Relaxed structures from a DFT study of the recoil ejection of Cl from the surface of a rearranged form of amorphous InGaZnO4 with OH, then modified (added HCl: 0.9 per nm²)

They can include metastable forms, forms that only their symmetry keeps from distorting, and reference structures, such as a clean host or a free molecule. Many lattices were held, and may come from another functional. Learned potentials proposed many of the starting structures, and made any amorphous part.

A slab (1 Cl, 12 Ga, 15 H, 12 In, 55 O and 12 Zn atoms), relaxed in r2SCAN with the first 49 atoms held:
107
Lattice="10.829 0 0 0.3179 10.7511 0 0 0 25.8" pbc="T T F"
H 6.159 1.301 2.038
H 9.985 6.903 2
O 6.706 1.677 2.732
H 1.831 8.44 2.737
O 10.09 6.826 2.95
O 8.868 9.608 3.05
H 6.772 5.285 3.134
O 2.513 8.651 3.381
H 3.297 10.146 3.561
Zn 3.717 7.121 3.902
Zn 6.086 3.032 4.03
O 6.423 4.947 3.963
O 2.601 5.678 4.016
In 7.698 0.346 4.124
Zn 0.766 6.134 4.088
Ga 9.493 8.29 4.071
O 3.888 10.652 4.162
O 5.386 7.717 4.442
O 4.489 2.702 5.114
O 0.259 7.92 5.051
O 1.716 3.176 5.243
Zn 1.709 9.127 5.236
Ga 4.83 9.322 5.173
O 7.258 2.042 5.269
In 2.622 1.39 5.402
H 9.552 5.044 5.396
O 10.501 5.272 5.447
O 6.345 10.305 5.376
O 8.415 7.617 5.45
In 3.377 4.463 5.578
In 6.727 6.307 5.645
O 9.246 10.389 5.787
O 0.994 0.127 5.881
O 3.435 8.629 6.243
In 5.629 1.426 6.6
O 8.09 4.944 6.619
O 4.987 5.459 6.582
Ga 10.218 0.599 6.681
O 9.913 2.411 6.734
Zn 8.079 2.971 6.749
In 10.23 7.105 6.838
In 7.68 9.351 6.783
In 0.573 3.853 6.89
O 3.678 0.929 7.12
O 2.184 5.177 7.183
Zn 4.381 7.154 7.381
O 6.287 7.765 7.385
O 6.467 2.804 7.964
Zn 2.419 8.977 7.968
O 0.552 8.505 7.815
O 6.615 0.109 8.014
O 1.434 2.344 8.178
Zn 5.753 4.592 8.211
O 10.419 5.431 8.205
O 9.822 0.314 8.546
O 8.776 8.262 8.452
Ga 2.824 1.245 8.738
Ga 8.779 4.885 8.796
O 3.362 7.395 8.976
Ga 7.115 7.508 9.043
Ga 10.296 9.282 9.115
In 2.346 5.432 9.238
O 7.144 5.671 9.205
O 2.396 10.41 9.175
In 7.345 1.402 9.425
In 10.704 2.134 9.496
O 8.802 3.04 9.451
O 4.245 4.521 9.455
O 6.159 8.479 10.239
O 3.434 1.872 10.387
O 1.055 3.922 10.45
Zn 4.263 7.993 10.642
Ga 4.638 3.244 10.687
H 1.091 7.39 10.72
O 11.046 8.918 10.739
O 7.988 0.073 10.931
O 6.404 2.767 10.872
O 9.189 5.162 10.857
O 1.426 6.463 10.857
Zn 1.791 10.139 11
O 0.434 1.13 11.255
Ga 7.842 3.8 11.48
Ga 7.112 9.479 11.493
Ga 10.984 5.265 11.586
O 3.223 9.147 11.794
In 1.91 2.569 11.936
O 4.766 6.456 11.908
Zn 9.45 0.711 12.096
H 4.129 5.751 12.121
H 5.662 6.039 12.055
O 8.266 8.182 12.1
O 3.742 3.842 12.272
Ga 8.438 6.378 12.268
H 3.894 9.672 12.275
O 8.904 2.595 12.465
O 7.099 5.18 12.494
Zn 10.24 8.451 12.478
O 5.76 10.114 12.525
H 9.689 3.062 12.828
O 10.215 6.521 12.856
H 5.645 0.15 13.043
O 0.478 3.937 12.975
H 4.152 3.58 13.11
O 10.299 10.144 13.422
Cl 2.439 1.237 13.878
H 0.57 4.292 13.869
H 11.125 10.396 13.86
